{"compound": "methylated amorphous SiO2 with 2.8 Si-CH3/nm² and 1.4 OH/nm² (model of SiOCH)", "system": "reaction BuCCH → C6H9* + H* (by C-H scission, opening one of the surface's Si-O bonds; BuCCH = 1-hexyne), in-plane cell area 1.45 nm², pressure of the gas 10 Pa", "method": "transition-state theory on rev-vdW-DF2//r2SCAN+rVV10", "remark": "this method missed its lab check on sticking probabilities; one patch of a glass that a learned potential made; the slab may have a lower form; with estimated vibrations", "lg(k/s⁻¹) for the reaction starting from the adsorbed state, 250 °C": -9.4}